Simulation summary

## Hg3USe2Cl6 in C2/m
r²SCAN+rVV10 results
Se 4p-band center vs. VBM (occupied states): -3.26 eV
Cl 3p orbital occupancy per atom: 5.4
Cl 3p-band center vs. VBM (occupied states): -3.28 eV

## HgIn2Te2Se2 in P1
r²SCAN+rVV10 results
Te 5s-band center vs. VBM (occupied states): -10.73 eV
Te 5p orbital occupancy per atom: 4.4
Te 5p-band center vs. VBM (occupied states): -2.12 eV
Se 4p orbital occupancy per atom: 4.6
Se 4p-band center vs. VBM (occupied states): -2.45 eV

## RbAuHfTe3 in P21/m
r²SCAN+rVV10 results
Te 5s-band center vs. VBM (occupied states): -11.58 eV
Te 5p orbital occupancy per atom: 4.6
Te 5p-band center vs. VBM (occupied states): -3.00 eV

## KLuZnS3 in Cmcm
DFT-r2SCAN results
Zn 3d-band center vs. VBM (occupied states): -6.23 eV
S 3p orbital occupancy per atom: 5.0
S 3p-band center vs. VBM (occupied states): -1.88 eV

## KTlBa2I6 in R3
r²SCAN+rVV10 results
Ba 5p-band center vs. VBM (occupied states): -12.32 eV
I 5p orbital occupancy per atom: 5.7
I 5p-band center vs. VBM (occupied states): -1.10 eV

## ordered Mg0.5Zn0.5SnAs2 in I-4
r²SCAN+rVV10 results
As 4s-band center vs. VBM (occupied states): -10.63 eV
As 4p orbital occupancy per atom: 4.1
As 4p-band center vs. VBM (occupied states): -2.45 eV

## Cs2Sb4S7 in P21/c
r²SCAN+rVV10 results
S 3p-band center vs. VBM (occupied states): -2.08 eV

## K2TlAgCl6 in P21/c
r²SCAN+rVV10 results
Ag 4d-band center vs. VBM (occupied states): -2.05 eV
Cl 3p orbital occupancy per atom: 5.5
Cl 3p-band center vs. VBM (occupied states): -2.34 eV

## RbCaAcCl6 in P-31c
r²SCAN+rVV10 results
Cl 3p-band center vs. VBM (occupied states): -0.75 eV

## KSr2AcTe4 in P2/m
r²SCAN+rVV10 results
Te 5s-band center vs. VBM (occupied states): -9.76 eV
Te 5p orbital occupancy per atom: 5.1
Te 5p-band center vs. VBM (occupied states): -1.36 eV

## RbSbSe2 in P-1
r²SCAN+rVV10 results
Se 4p-band center vs. VBM (occupied states): -1.69 eV

## Ag2HgGeTe2Se2 in C2
r²SCAN+rVV10 results
Se 4p-band center vs. VBM (occupied states): -3.06 eV

## K3NaU3S8 in R-3m
r²SCAN+rVV10 results
S 3p-band center vs. VBM (occupied states): -2.83 eV

## Cs3Bi2I3Cl6 in P-3m1
r²SCAN+rVV10 results
I 5p-band center vs. VBM (occupied states): -1.12 eV
Cl 3p orbital occupancy per atom: 5.5
Cl 3p-band center vs. VBM (occupied states): -2.05 eV

## Cs2LiPuI5 in Cmc21
r²SCAN+U results
I 5p-band center vs. VBM (occupied states): -3.95 eV

## InRuI6 in C2
r²SCAN+rVV10 results
I 5p-band center vs. VBM (occupied states): -2.35 eV